Formula & Case & Theory & Remark & min. harmonic freq. in the band [cm^-1] & Harmonic wave number of the uppermost mode in the band [cm^-1] \\
\hline
α-cristobalite SiO2(101) with 4.9 single silanols per nm² & band of the antisymmetric C-H stretch of CH3 bonded to C (4 modes per cell) at the reacting site after the step O-H* + Hf(MeCp)2Me(OMe) → O-Hf(MeCp)2Me* + MeOH, 1.6 nm² cell & r²SCAN+rVV10 & such values missed their lab check in r2SCAN+rVV10; the product may have lower forms & 3073 & 3125 \\